{"compound": "short-circuited TiN(111)/Pca2_1-HfO2(001)/TiN(111) heterostructure with each electrode terminated by its Ti plane", "system": "8 cation planes thick, rock-salt TiN strained to fit the film, abrupt single-domain model, polarization counted from cubic fluorite, with 1/2 O added and 1/2 H added for each outermost cation at its top interface, polarized toward the top interface, planes counted from the interface that the polarization points away from", "method": "r2SCAN+rVV10", "remark": "not checked against measurements", "average cation charge from Bader analysis in cation layer 1 [e]": 2.18, "average cation charge from Bader analysis in cation layer 2 [e]": 2.65, "average cation charge from Bader analysis in cation layer 3 [e]": 2.65, "average cation charge from Bader analysis in cation layer 4 [e]": 2.66, "average cation charge from Bader analysis in cation layer 5 [e]": 2.66, "average cation charge from Bader analysis in cation layer 6 [e]": 2.65}
{"compound": "one Nb atom on free-standing monolayer 1H-MoS2 with Nb in place of one Mo", "method": "RPBE on r2SCAN+rVV10 geometries", "remark": "not checked against measurements; a trap on the path costs more to leave; assumes that the spin changes freely", "energy barrier for passing through the monolayer from the landing site [eV]": 2.72}
{"compound": "fluorinated monoclinic ZrO2(-111), with 18.0 F per nm²", "system": "ligand transfer F* + SiCl3(CH3) → Cl* + SiFCl2(CH3), which hands Cl to a top Zr atom (originally bonded to 5 F and 3 O), 1.33 nm² cell", "method": "HSE06-D3(BJ)//r2SCAN+rVV10", "remark": "not checked against measurements; the starting site has a lower form; the surface is metastable, as it has a lower form", "adsorption energy before reaction (negative if bound) [eV]": -0.64, "ΔE (separated reactants → separated products) [eV]": -0.14, "energy of the adsorbed products relative to the separated reactants, before desorption [eV]": -0.37, "desorption energy (E_des) of the gas-phase product [eV]": 0.23}
{"compound": "regular Hf–O bond, near-interface, HfO2 on Ge(001)", "system": "1.8 Å into the amorphous HfO2 from interface 1, the upper (001) face of Ge against HfO2, total charge 0, reaction: Hf-O + H2 → Hf-H + H-O", "method": "DFT (r2SCAN)", "remark": "one path at one site in one model; an end point may not be fully relaxed; more than one step, with one saddle converged; only H's modes are counted; not checked against measurements", "zero-point energy correction to the forward activation energy, with hydrogen [eV]": 0.017, "forward-barrier shift from zero-point motion with deuterium [eV]": 0.012, "ΔZPE of the reverse barrier with hydrogen [eV]": -0.058, "zero-point energy correction to the reverse barrier for deuterium [eV]": -0.041, "zero-point energy of the products minus that of the reactants, with hydrogen [eV]": 0.074, "ΔE_ZPE (reaction, D) [eV]": 0.053}